Calculated properties

When the Ti-Ta-Nb-Ir compound TiTaNbIr (F-43m, No. 216) (-1% biaxial strain parallel to (001)) is calculated with LDA, the average DOS within approximately ±0.2 eV of the Fermi level is 0.738 states/eV per atom and the ⟨v_F⟩ is 3.688 10⁵ m/s.
We ran LDA on the Ba-Au-Zn-Ga compound BaAuZn2Ga (Imm2, No. 44) (at a pressure of 2 GPa) and found that its average DOS within approximately ±0.2 eV of the Fermi level is 0.540 states/eV per atom.
We ran LDA+SOC on ZrPtSe3Te (P3m1) and found that its average DOS within approximately ±0.2 eV of the Fermi level is 0.234 states/eV per atom.
We ran r2SCAN+D3(BJ)-ATM+SOC on Hf2TaNbGe2 (Immm) and found that its average DOS within approximately ±0.2 eV of the Fermi level is 0.415 states/eV per atom.
When the Ca-Y-Pt-Mg compound CaY3Pt4Mg2 (C2, No. 5) is calculated with LDA, the average DOS within approximately ±0.2 eV of the Fermi level is 0.617 states/eV per atom.
We ran PBEsol on copper(I) phosphide (Cu3P) (P63/mmc, No. 194) and found that its average DOS within approximately ±0.2 eV of the Fermi level is 0.079 states/eV per atom, its elastic constant C11 is 169.1 GPa, its elastic constant C12 is 183.9 GPa, its elastic constant C13 is 83.51 GPa, its elastic constant C33 is 285.3 GPa and its elastic constant C44 is 28.00 GPa.
We ran HSE12s on the W-Ir-Co compound W2IrCo (I4/mmm, No. 139) and found that its average DOS within approximately ±0.2 eV of the Fermi level is 0.351 states/eV per atom, its ⟨v_F⟩ is 8.526 10⁵ m/s, its polycrystalline shear modulus in the Voigt-Reuss-Hill approximation is 177.2 GPa, its Young's modulus (Voigt–Reuss–Hill average) is 452.5 GPa, its elastic constant C11 is 477.8 GPa and its elastic constant C12 is 315.8 GPa.
We ran PBEsol on SrRh4P3 (P4/mmm) and found that its average DOS within approximately ±0.2 eV of the Fermi level is 0.342 states/eV per atom, its polycrystalline shear modulus in the Voigt-Reuss-Hill approximation is 67.41 GPa, its Young's modulus (Voigt–Reuss–Hill average) is 171.1 GPa, its elastic constant C11 is 277.4 GPa, its elastic constant C12 is 142.1 GPa and its elastic constant C13 is 72.29 GPa.